Calculated properties

| crystal | symmetry | system | functional | remark | result |
|---|---|---|---|---|---|
| diffusion of the pair of substitutional Mn and a vacancy on Ni sites along the (110) twin boundary in MnP-type NiSi | - | - | r²SCAN | not checked against measurements | migration activation energy Ea,m parallel to [001] 2.25 eV; migration activation energy Ea,m parallel to [1-10] 2.25 eV; migration barrier along the easiest direction, referenced to bulk -0.21 eV; migration barrier in the easiest direction minus the bulk's, plus the segregation energy -0.88 eV |
| MoP | P-6m2 | Ni migration by the vacancy mechanism, on Mo's site, paired with a vacancy of Mo | RPBE on r2SCAN geometries | not checked against measurements; activation energies built on it missed their lab check | migration energy in the (001) plane 3.56 eV; upper-bound activation energy for migration in three dimensions 4.85 eV; highest saddle-point energy for solute jumps, relative to the most stable solute–vacancy pair 0.57 eV |
| tetragonal Ti2N (dititanium nitride) | P42/mnm, #136 | Cd diffusing by the vacancy mechanism, replacing titanium, with a titanium-site vacancy as its partner | r²SCAN | not checked against measurements; activation energies built on it missed their lab check | energy barrier for migration parallel to [001] 2.42 eV; upper-bound activation energy for migration in three dimensions 2.56 eV; highest saddle-point energy for solute jumps, relative to the most stable solute–vacancy pair 0.78 eV |
| cubic PtAl2 (platinum dialuminide) | Fm-3m, #225 | Nb diffusing by the vacancy mechanism, replacing aluminum, with an aluminum-site vacancy as its partner | RPBE on r2SCAN geometries | not checked against measurements; activation energies built on it missed their lab check | Em (3D) 1.13 eV; highest saddle-point energy for solute jumps, relative to the most stable solute–vacancy pair 1.13 eV |
| VN | P-6m2 | Pd migration by the interstitial mechanism | optB86b-vdW on r2SCAN geometries | not checked against measurements | Em (3D) 1.08 eV; transition-state solution energy of Pd, highest saddle, vs. elemental bulk Pd 14.01 eV; energy of the true interstitial relative to the lowest-energy configuration, in which it occupies a host site 0.31 eV; migration barrier for purely interstitial diffusion, without occupying a host lattice site 1.72 eV |
| MoN | Pnma | Hf migration by the vacancy mechanism, on Mo's site, paired with a vacancy of Mo, axes b < c < a | r²SCAN | not checked against measurements; the perfect host can distort, which makes this less sure; a structure wasn't relaxed in its final electronic state; activation energies built on it missed their lab check | energy barrier for migration parallel to [010] 3.13 eV; in-plane (100) migration barrier, upper bound 3.18 eV; upper-bound activation energy for migration in three dimensions 3.37 eV; highest saddle-point energy for solute jumps, relative to the most stable solute–vacancy pair 3.08 eV |
| cubic RuSi (ruthenium monosilicide) | Pm-3m, #221 | vanadium diffusing by the vacancy mechanism, replacing silicon, with a silicon-site vacancy as its partner | optB86b-vdW on r2SCAN geometries | not checked against measurements; a moment differs between the k-meshes; activation energies built on it missed their lab check | Em (3D) 3.67 eV |
| diffusion of the substitutional Zr–Al-vacancy pair along the Σ3 (111)[1-10] STGB of CsCl-type IrAl | - | - | RPBE | not checked against measurements | migration activation energy Ea,m parallel to [1-10] 1.85 eV; migration activation energy Ea,m parallel to [11-2] 1.85 eV; migration barrier along the easiest direction, referenced to bulk -1.17 eV; migration barrier in the easiest direction minus the bulk's, plus the segregation energy -1.64 eV |